Computed values

- elementary step MoCl3* + * → MoCl2* + Cl* on Mo(111): r2SCAN+rVV10//rev-vdW-DF2 (remark: the same calculation in rev-vdW-DF2 missed its lab check) activation energy from the adsorbed reactant 0.28 eV
- surface reaction CCH2CH2CCCHCHC_ads → CCH2CH2C_ads + CCHCHC_ads over Ru(0001): r2SCAN+rVV10//rev-vdW-DF2 (remark: the same calculation in rev-vdW-DF2 missed its lab check) activation energy from the adsorbed reactant 0.77 eV
- elementary step CH3N(C)CH3* → N(CH3)2* + C* on NiAl(110) with mixed Al/Ni termination: rev-vdW-DF2 (remark: this method missed its lab check) activation energy from the adsorbed reactant 0.93 eV
- the reaction CH2* → CH* + H* on Si-terminated TaSi2(10-12): r2SCAN+rVV10//rev-vdW-DF2 (remark: the same calculation in rev-vdW-DF2 missed its lab check; the surface itself rearranges) activation energy from the adsorbed reactant 0.55 eV
- elementary step CH2NC* + * → CHNC* + H* on Rh(111): r2SCAN+rVV10//rev-vdW-DF2 (remark: the same calculation in rev-vdW-DF2 missed its lab check; the slab's lower magnetic state isn't used) activation energy from the adsorbed reactant 0.53 eV
- dissociation of adsorbed Sc(C2H5)Cl2 into adsorbed Sc(C2H4)Cl2 and H on the Al/Sc-terminated Al3Sc(111) surface: r2SCAN+rVV10//rev-vdW-DF2 (remark: the same calculation in rev-vdW-DF2 missed its lab check; the barrier may be too low, as DFT didn't follow the whole path) activation energy from the adsorbed reactant 0.85 eV
- reaction Ti(CH3NCH2)* → Ti* + CH3NCH2* on Si-terminated C54-TiSi2(111): RPBE//rev-vdW-DF2 (remark: the saddle has no imaginary mode on a rigid slab; an earlier saddle may be higher) activation energy from the adsorbed reactant 0.98 eV
- SiHI2(ads) → SiI2(ads) + H(ads) on Si-terminated tetragonal MoSi2(112): RPBE//rev-vdW-DF2 activation energy from the adsorbed reactant 0.53 eV
- reaction tmeda* → CH3N(CH2)CH2CH2N(CH3)CH3* + H* on Co/Si-terminated CoSi(100), tmeda: tetramethylethylenediamine: rev-vdW-DF2 (remark: this method missed its lab check) activation energy from the adsorbed reactant 0.78 eV, apparent activation barrier, referenced to the gas-phase reactant -1.24 eV
- elementary step Al(C2H5)2I* + * → Al(C2H5)2* + I* on Al3Ti(110) with Al termination: rev-vdW-DF2 (remark: this method missed its lab check) activation energy from the adsorbed reactant 0.03 eV, apparent activation barrier, referenced to the gas-phase reactant -1.36 eV
- reaction Al(Me-amd)Cl* → AlCl* + Me-amd* on Al-terminated θ-CuAl2(001), Me-amd: N,N'-dimethylacetamidinate: RPBE//rev-vdW-DF2 (remark: the saddle has no imaginary mode on a rigid slab) activation energy from the adsorbed reactant 0.26 eV
- *Mo(NH2)Cl4 → *Mo(HCl)(NH)Cl3 on β-Mo2N(001) (Mo/N termination): RPBE//rev-vdW-DF2 activation energy from the adsorbed reactant 1.66 eV
- elementary step 1,3-cyclohexadiene* → cyclo[CCHCH2CH2CHCH]* + H* over Co(0001), chd: 1,3-cyclohexadiene: r2SCAN+rVV10//rev-vdW-DF2 (remark: the same calculation in rev-vdW-DF2 missed its lab check) activation energy from the adsorbed reactant 0.76 eV, apparent activation barrier, referenced to the gas-phase reactant -1.13 eV
- H-loss step SiH4* → SiH3* + H* on the ScSi(010) slab (Sc/Si-terminated, bulk cell edges c < a < b): optB88-vdW//rev-vdW-DF2 (remark: the same calculation in rev-vdW-DF2 missed its lab check) activation energy from the adsorbed reactant 0.30 eV, apparent activation barrier, referenced to the gas-phase reactant -0.81 eV
- AlH3(N(CH3)3)* → AlH3* + N(CH3)3* on the W(110) surface: r2SCAN+rVV10//rev-vdW-DF2 (remark: the same calculation in rev-vdW-DF2 missed its lab check; the barrier may be too low, as DFT didn't follow the whole path; it probably has a faster way to split) activation energy from the adsorbed reactant 1.56 eV, apparent activation barrier, referenced to the gas-phase reactant -2.85 eV
- the reaction IrO(acac)* → IrO* + acac* on Ir(211), acac: acetylacetonate: RPBE//rev-vdW-DF2 (remark: the barrier may be too low, as DFT didn't follow the whole path) activation energy from the adsorbed reactant 0.34 eV